Calculated properties

1. HgPPt<sub>5</sub> (#123), geometry optimized at the r²SCAN level: r2SCAN+SOC average Fermi velocity 5.35 ×10⁵ m/s
2. atokite (Pd<sub>3</sub>Sn), geometry optimized at the r²SCAN level: r2SCAN average Fermi velocity 4.43 ×10⁵ m/s
3. NiSiY (#62), DFT-r2SCAN optimised structure, b<sub>0</sub> < a<sub>0</sub> < c<sub>0</sub>: r2SCAN+SOC average Fermi velocity 3.87 ×10⁵ m/s
4. CdPb<sub>3</sub>Zr<sub>5</sub> (#193), geometry optimized at the r²SCAN level: LAK average Fermi velocity 3.34 ×10⁵ m/s